First-principles data

| Formula | Symmetry | System | Theory | Integrated spin density summed over all B sites [electrons] | Integrated spin density summed over all Be sites [electrons] | Integrated spin density summed over all N sites [electrons] |
|---|---|---|---|---|---|---|
| h-BN | P63/mmc | Be(B)-V(N), at the measured lattice, charge -1, spin 1/2, about C2v symmetry | DD-PBE0 on HSE06 geometries | 0.79 | 0.09 | 0.12 |